Computed values

1. YAgAl (space group P-6m2): r2SCAN energy of formation -0.46 eV/atom
2. UAsS (space group No. 129): PBEsol energy of formation -1.13 eV/atom
3. WRuB4 (space group No. 187): r2SCAN energy of formation -0.31 eV/atom
4. YFeF6 (space group No. 225): r2SCAN energy of formation -3.49 eV/atom